{"formula": "a-In–Ga–Zn–O with cation ratio In:Ga:Zn = 1:2:1", "case": "Ga atom (neighbours O at 1.85, 1.88 and 1.93 Å; nearest metal Ga at 3.09 Å; 1.75 Å from the defect) with the most spin in its sphere at an O vacancy holding one H (charge 0; as H on metal; the missing O was bonded to 1 In, 2 Ga and 1 Zn; nearest metals Ga at 1.8 Å, In at 1.9 Å, Zn at 2.6 Å, Ga at 2.6 Å and In at 3.6 Å)", "xc": "HSE06 on r²SCAN geometries", "remark": "not checked against measurements; a learned potential made the glass; this method's Ga and In couplings were 30 to 70% too small in two measured radicals; the isotropic part lacks core polarization; this form is never the stable one in HSE06", "isotropic hyperfine parameter for ⁶⁹Ga [MHz]": 1670, "⁶⁹Ga principal hyperfine coupling (smallest in magnitude) [MHz]": 1611, "intermediate-magnitude principal value of the ⁶⁹Ga hyperfine tensor [MHz]": 1614, "principal ⁶⁹Ga HFCC (largest in magnitude) [MHz]": 1786}
{"formula": "ordered Hf0.5Zr0.5O2", "sg": "Pc, #7", "case": "vacant O site next to Mg at the Hf position, polar orthorhombic phase, Hf and Zr in alternate (001) planes, charge +1, spin 1/2, on the O site with 2 Hf and 1 Zr at a mean 2.11 Å, about C1 symmetry, nucleus: O with 1 Hf at 2.09 Å and 2 Zr at 2.09 to 2.15 Å, 2.62 Å from the atom with the most spin", "xc": "r²SCAN on HSE06 geometries", "remark": "this charge is never the stable one; in a test radical the isotropic part was over 25% off the all-electron value", "a_iso(¹⁷O) [MHz]": -7.38, "¹⁷O dipolar hyperfine coupling T (A∥ = a_iso + 2T) [MHz]": -6.77}
{"formula": "SiH(NMe2)3 adsorbed on fluorinated bixbyite Y2O3(111), with 3.1 bridging F per nm²", "case": "molecularly adsorbed at 0.52 per nm²", "xc": "ωB97M-V//r²SCAN+rVV10", "remark": "not checked against measurements", "electronic adsorption energy ΔE_ads, exothermic negative [eV]": -1.48}
{"formula": "perovskite-type PbTiO3", "case": "film, (111) orientation, 0% biaxial strain, space group No. 8 (Cm), pseudocubic axes a ≤ b ≤ c, monodomain, T = 0 K, strain clamped", "xc": "GGA-PBEsol", "remark": "the same calculation in r2SCAN+rVV10 missed its lab check; the cell is polar, so this may be a frozen ferroelectric's response", "large-signal out-of-plane permittivity over ±1 MV/cm": 208, "field-induced polarization perpendicular to the film at 1 MV/cm, for the stiffer field polarity [μC cm⁻²]": 13.68, "volumetric energy storage density (ESD) at 1 MV/cm across the film thickness in the stiffer bias polarity [J/cm³]": 6.03}
{"formula": "GaAs", "case": "Ta at the Ga position, charge +1, spin 1/2, about D2d symmetry, nucleus: Ga with 4 As at 2.45 to 2.50 Å, 4.04 Å from the atom with the most spin, mean of 4 alike", "xc": "r²SCAN on HSE06 geometries", "spin density integrated over the atom's Voronoi cell [electrons]": -0.001}
{"formula": "a shorted capacitor of wurtzite AlN (0001) between Al(111) electrodes", "case": "8 cation planes thick, fcc Al strained to fit the film, abrupt single-domain model, polarized from bottom to top, with one N vacancy in the layer of cation plane 6 from the bottom, one per 58 Å², neutral cell, planes counted from the interface that the polarization points away from", "xc": "r²SCAN+rVV10", "remark": "not checked against measurements; an electrode reconstructed", "LDOS at E_F (cation plane 7) [per eV per cation]": 0.0046, "LDOS at E_F (cation plane 8) [per eV per cation]": 0.037}
{"formula": "thermal ALD of Rh on Rh(111) from Rh(MeCp)(chd), then O2, then NH3", "case": "doses: 10 Pa for 2 s then 100 Pa for 10 s then 100 Pa for 10 s, with 5 s purges, chd: 1,3-cyclohexadiene", "xc": "a mean-field microkinetic model on optB88-vdW//rev-vdW-DF2 (worse than guessing on published processes)", "remark": "this model missed its lab check; depends on steps whose barriers are unknown; the model has no sink for the precursor's carbon, so any that stays limits growth; no growth of Rh, with solid C favoured; that may be false, as this functional puts deposition too far uphill", "net areal density of Rh atoms added per cycle at 100 °C [atoms/nm²]": 0.00}
{"formula": "hydroxylated monoclinic ZrO2(-111), with 4.5 bridging OH per nm²", "case": "reaction O-H* + Zr(NEt2)4 → O-Zr(NEt2)3* + HNEt2 (first ligand exchange), in-plane supercell area of 1.33 nm²", "xc": "r²SCAN+rVV10", "remark": "not checked against measurements", "energy of the separated products relative to the separated reactants [eV]": -2.82, "net energy change from isolated reactants to isolated products at the most favorable site examined [eV]": -2.93, "energy of reaction with all products still adsorbed, relative to the isolated reactants [eV]": -2.80}
{"formula": "amorphous Ga-Zn-O with Ga:Zn = 1:1", "case": "Zn atom (neighbours O at 1.91, 2.00 and 2.05 Å; H at 1.62 Å; nearest metal Zn at 2.82 Å; 1.62 Å from the defect) at an O vacancy holding two H (charge 0; as two H on metals; the missing O was bonded to 2 Ga and 1 Zn; nearest metals Ga at 1.7 Å, Ga at 2.0 Å, Zn at 2.4 Å, Zn at 3.0 Å and Zn at 3.3 Å)", "xc": "LAK ΔSCF on r²SCAN geometries", "remark": "not checked against measurements; a learned potential made the glass", "Zn 2p core-level binding energy shift relative to the Zn average in the defect-free film [eV]": 0.14}
{"formula": "monoclinic HfO2", "sg": "P21/c, #14", "case": "Nb at the Hf position next to Al at the Hf position, charge -1, spin 1/2, about C1 symmetry, nucleus: O with 2 Hf at 2.04 to 2.11 Å and 1 Nb at 2.06 Å, 2.06 Å from the atom with the most spin", "xc": "HSE", "smallest-magnitude principal value of the ¹⁷O hyperfine tensor [MHz]": 3.59, "intermediate-magnitude principal value of the ¹⁷O hyperfine tensor [MHz]": 4.32, "¹⁷O principal hyperfine coupling constant (largest in magnitude) [MHz]": -5.19, "core spin-polarisation contribution to A_iso(¹⁷O) [MHz]": 0.79}
{"formula": "reaction NiCp2* → Ni(cyclo[CCHCHCHCH])(Cp)* + H* on Ni/Si-terminated NiSi(111) precovered with 2.6 N(CH3)2 per nm²", "case": "in-plane cell area 1.54 nm²", "xc": "optB88-vdW//rev-vdW-DF2", "remark": "the same calculation in rev-vdW-DF2 missed its lab check on clean surfaces' barriers; any barrier to entering the layer is left out", "apparent activation barrier, referenced to the gas-phase reactant [eV]": -0.56}
{"formula": "CuBe", "sg": "Pm-3m, #221", "case": "decohesion between adjacent (110) planes, both surfaces Cu–Be terminated, initial interplanar distance 1.89 Å at the cleavage plane", "xc": "r²SCAN", "number of broken bonds per unit area [per nm²]": 79.2, "P-wave modulus perpendicular to the plane [GPa]": 309}
{"formula": "gaseous CdBr", "case": "name: cadmium monobromide", "xc": "binary-encounter-Bethe (BEB) theory on Hartree-Fock orbitals with an ωB97M-V threshold", "remark": "this method missed its lab check", "maximum total ionisation cross section by electron impact [Å²]": 8.68}
{"formula": "Cu(111) with no preadsorbed species", "case": "band of the bend of CH bonded to two C and Ru (mixed with the skeletal bend at CH bonded to two C and Cu; bend of CH bonded to two C and Cu; the 6th highest in wavenumber of 6 such; 6 modes per cell) at the reacting site after the step RuCp2 → Ru(C5H5)* + C5H5*, in-plane cell area of 0.9 nm²", "xc": "r²SCAN+rVV10", "remark": "the product may have lower forms", "weight of the assigned motion in the band [%]": 67}
{"formula": "sinoite (Si2N2O)", "case": "P at the Si position next to P at the Si position, charge 0, atom: P with 1 O at 1.61 Å and 2 N at 1.76 to 1.78 Å, part of the defect", "xc": "HSE06 ΔSCF on r²SCAN geometries", "remark": "such values missed their lab check, which had only other elements", "P 2p core-level binding energy shift relative to substitutional P on the Si site in charge state +1 [eV]": -3.31}
{"formula": "a-In–Ga–Zn–O with cation ratio In:Ga:Zn = 2:3:1", "case": "In atom (bonded to 6 O; 3.89 Å from the defect) at an O vacancy with one H 2.9 Å away (charge -1; as H on metal; the missing O was bonded to 1 In and 2 Ga; the metals nearest to the vacant site are Ga at 1.4 Å, Ga at 1.6 Å, In at 2.2 Å, Ga at 2.8 Å and Ga at 3.5 Å)", "xc": "HSE06 on r²SCAN geometries", "remark": "such values missed their lab check, which had only other elements; a learned potential made the glass; metals trap two of the electrons, and in HSE06 such forms are almost never as stable as charge +1; the sign means little, as η is near 1", "C_Q(¹¹⁵In) [MHz]": 179}
{"formula": "H2F3⁻ etching step on Si(OH)2-O in the Si(OH)2O(SiH2O)3 ring model of SiO2, cleaving its Si-O bond in water", "case": "3 additional explicit water molecules, 1 M etchant, associative mechanism", "xc": "ωB97M-V/SMD//B3LYP-D4", "remark": "this method missed its lab check", "free energy of activation ΔG_act (25 °C, max. rise from reactants or any prior minimum) [kJ mol⁻¹]": 38.6, "common logarithm of the transition-state theory (TST) rate per bond per second in 1 molar etchant at 25 °C": 6.0, "log10 of the bimolecular Eyring rate constant per bond (L mol⁻¹ s⁻¹, 25 °C, dilute limit)": 6.0}
{"formula": "amorphous In-Zn oxide (In:Zn = 1:2)", "case": "In atom (bonded to 6 O; 3.89 Å from the defect) at an O vacancy (charge 0; the missing O was bonded to 2 In and 2 Zn; nearest metals In at 1.7 Å, Zn at 2.1 Å, Zn at 2.4 Å, In at 2.6 Å and Zn at 3.2 Å)", "xc": "HSE06 on r²SCAN geometries", "remark": "such values missed their lab check, which had only other elements; a learned potential made the glass; it may ionize in a larger cell", "C_Q(¹¹⁵In) [MHz]": 155}
{"formula": "beta-Ga2O3", "sg": "C2/m", "case": "Li on Ga's site next to a vacancy of O, charge +2, spin 1, on the Ga site with 4 O at a mean 1.84 Å and the O site with 3 Ga at a mean 1.91 Å, about Cs symmetry, nucleus: Ga with 4 O at 1.83 to 1.87 Å, 3.31 Å from the atom with the most spin, mean of 2 alike", "xc": "PBEsol on HSE06 geometries", "C_Q(⁶⁹Ga) [MHz]": 17.9, "spin density integrated over the atom's Voronoi cell [electrons]": -0.001}
{"formula": "diamond (C)", "case": "O on a lattice site next to O on a lattice site, charge +1, spin 1/2, about Cs symmetry, nucleus: C with 4 C at 1.54 to 1.55 Å, 2.51 Å from the atom with the most spin, mean of 2 alike", "xc": "PBEsol on HSE06 geometries", "¹³C isotropic hyperfine parameter a_iso [MHz]": 14.0, "dipolar ¹³C hyperfine coupling constant T (A∥ = a_iso + 2T) [MHz]": 1.25, "spin density integrated over the atom's Voronoi cell [electrons]": 0.010}
{"formula": "amorphous In-Ga-O with In:Ga = 1:1", "case": "O atom (bonded to 1 In and 2 Ga; 2.88 Å from the defect) at an O vacancy holding two H (charge +2; as one H on metal and a hydroxyl; the missing O was bonded to 2 In and 1 Ga; nearest metals Ga at 1.8 Å, In at 2.3 Å, In at 2.9 Å, In at 3.7 Å and Ga at 3.7 Å)", "xc": "HSE06 on r²SCAN geometries", "remark": "such values missed their lab check; a learned potential made the glass", "¹⁷O quadrupole coupling constant (C_Q) [MHz]": 4.21}
{"formula": "Cl substituting for Ni at the coincidence interface of NiAl(110) with N-terminated wurtzite AlN(000-1)", "case": "most stable solute position, Γ = 1/0.93 atoms/nm², 8:11 interface supercell, twisted by 12.4°, AlN lattice strained 3.7% and -2.7%", "xc": "r²SCAN", "remark": "an idealized interface, with no sites tried inside the AlN", "r_min(Cl–Ni) measured from the solute [angstrom]": 2.18, "r_min(Cl–Al) measured from the solute [angstrom]": 2.46, "r_min(Cl–N) measured from the solute [angstrom]": 2.85, "QTAIM charge of the Cl solute [e]": -0.78, "Voronoi volume of the Cl solute [Å³]": 15.0}
{"formula": "Hf", "sg": "P63/mmc, #194", "case": "Zr dissolved", "xc": "RPBE on r²SCAN geometries", "remark": "the same calculation in r2SCAN missed its lab check on differences between solutes", "equilibrium activation enthalpy of vacancy-assisted diffusion, with its most stable site as the zero of energy [eV]": 3.20}
{"formula": "a-In–Ga–Zn–O with cation ratio In:Ga:Zn = 1:1:2", "case": "Zn atom (neighbours O at 1.87, 1.99, 2.02 and 2.03 Å; nearest metal Zn at 2.95 Å; 4.84 Å from the defect) at an O vacancy with one H 3.1 Å away (charge 0; as H on metal; the missing O was bonded to 2 Ga and 1 Zn; the metals nearest to the vacant site are In at 1.9 Å, Zn at 2.2 Å, Ga at 2.7 Å, In at 3.0 Å and Ga at 3.1 Å)", "xc": "LAK on r²SCAN geometries", "remark": "a learned potential made the glass; it may ionize in a larger cell; this form is never the stable one in HSE06", "s-projected atomic spin population (PAW sphere) [electrons]": 0.004, "l = 1 projected spin population in the atom's PAW augmentation sphere [electrons]": 0.003, "d-orbital spin population in the atom's PAW sphere [electrons]": 0.003}
{"formula": "amorphous In-Zn-O with In:Zn = 2:1", "case": "mean spectrum of 8 random O atoms, defect-free, melt-quenched sample 4, broadened by 1 eV, energy scale aligned to the experimental peak of ZnO", "xc": "r²SCAN with a full core hole", "remark": "not checked against measurements; a learned potential made the glass", "O K-edge XANES peak height (absolute cross section, peak 1 of 2) [Mb]": 1.04, "maximum cross-section σ_max of O K-edge absorption peak 2 of 2 [Mb]": 0.73}
{"formula": "4H-SiC", "sg": "P63mc, #186", "case": "interstitial N next to Ti at the Si position, 4H polytype, charge 0, spin 1/2, on the quasi-cubic site of Si, about Cs symmetry, nucleus: N with 1 C at 1.34 Å, 1 Si at 1.67 Å and 1 Ti at 1.92 Å, part of the defect and with the most spin", "xc": "HSE", "a_iso(¹⁴N) [MHz]": 21.1, "axial part b of the ¹⁴N hyperfine interaction (A∥ = a_iso + 2b) [MHz]": 27.2, "spin density integrated over the atom's Voronoi cell [electrons]": 0.499, "s-projected spin magnetization within the atom's PAW sphere [electrons]": 0.014, "local p-channel spin population (PAW-sphere projection) [electrons]": 0.354}
{"formula": "TiN(111)/orthorhombic Hf0.5Zr0.5O2/TiN(111) stack", "case": "O vacancy (4.4 Å into the orthorhombic Hf0.5Zr0.5O2 from the electrode's outer plane that the polarization points towards; nearest its centre are Hf at 1.6 Å, Zr at 1.9 Å and Hf at 2.0 Å) in a stack", "xc": "PBEsol on r²SCAN geometries", "remark": "atoms' shifts narrowly missed their lab check; one small model of the interface; the stack's own moments are left out", "Hf 4f ΔBE due to the defect (initial state, single atom, r = 1.6 Å from the defect centre) [eV]": -0.15, "Zr 3d ΔBE due to the defect (initial state, single atom, r = 1.9 Å from the defect centre) [eV]": -0.62, "Hf 4f ΔBE due to the defect (initial state, single atom, r = 2.0 Å from the defect centre) [eV]": -0.53, "O 1s ΔBE due to the defect (initial state, single atom, r = 2.2 Å from the defect centre) [eV]": 0.05, "O 1s ΔBE due to the defect (initial state, single atom, r = 2.4 Å from the defect centre) [eV]": 0.10, "Zr 3d ΔBE due to the defect (initial state, single atom, r = 2.8 Å from the defect centre) [eV]": 0.36}
{"formula": "SiO2(101) (α-cristobalite, 4.9 single silanols/nm²)", "case": "reaction O-GaEt2* + N2O → O-GaEt(OEt)* + N2 (oxidant's insertion; following O-H* + GaEt3 → O-GaEt2* + C2H6; the grafted Ga is bonded to one O and one OH of the surface), in-plane supercell area of 1.63 nm²", "xc": "transition-state theory on r²SCAN+rVV10", "remark": "not checked against measurements", "base-10 logarithm of the forward reaction rate constant (s⁻¹) from the adsorbed complex at 300 °C": -2.9, "base-10 logarithm of the forward reaction rate constant (s⁻¹) from the adsorbed complex at 400 °C": -0.5}
{"formula": "MoCp2 adsorbed on Si-terminated Mo5Si3(110)", "xc": "optB88-vdW//rev-vdW-DF2", "remark": "the same calculation in rev-vdW-DF2 missed its lab check", "ΔE_f (vs. Mo(s), CH4(g), H2(g)) [eV]": 9.89}
{"formula": "gas-phase reaction Hf(CH3O)(MeCp)2(CH3) + SiH3OSiOSiH3 → Hf(Si(CH3)(OSiH3)2)(CH3O)(MeCp)2", "case": "second reactant: a molecular model of a twofold Si, which is a silylene; surface modeled: silica", "xc": "ωB97X-D3(BJ)", "length of the reacting Hf–C bond in the first reactant [angstrom]": 2.27, "Mayer bond order (MBO) of the reactive Hf–C bond in the first reactant": 1.07, "q(Hf) (Hirshfeld, reactant 1) [e]": 0.56}
{"formula": "bare (110)-oriented molybdenum surface", "case": "surface Mo atom (bonded to 10 Mo, and to N of the adsorbate; 0.1 Å above the adsorbate-free surface's top heavy atom) beside intact adsorbed tBuNH2, adsorbed at a surface density of 0.89 × 10¹⁴ per cm²", "xc": "PBEsol ΔSCF on r²SCAN+rVV10 geometries", "remark": "its lab check passed, but had no case like this", "Mo 3d5/2 core-level binding energy relative to E_F (calibrated against one experimental peak) [eV]": 227.81, "Mo 3d5/2 BE shift from the substrate signal [eV]": -0.09}
{"formula": "Ruddlesden-Popper Sr4Ti3O10 with 1 Ca for Sr in 2 formula units", "case": "stress-free, space group P1, the ideal Ruddlesden-Popper cell's axes a ≤ b, single domain at 0 K and fixed strain", "xc": "GGA-PBEsol", "remark": "the same calculation in r2SCAN+rVV10 missed its lab check; the cell is polar, so this may be a frozen ferroelectric's response", "secant permittivity along a between ±1 MV/cm": 165, "change in a-axis polarization from 0 to 1 MV/cm for the field polarity with the smaller response [μC cm⁻²]": 12.94, "energy-storage density W at E = 1 MV/cm (E ∥ a, stiffer sense) [J/cm³]": 4.90, "induced polarization P_ind (1 MV/cm, E ∥ a, softer sense) [μC cm⁻²]": 16.13, "energy-storage density W at E = 1 MV/cm (E ∥ a, softer sense) [J/cm³]": 5.82}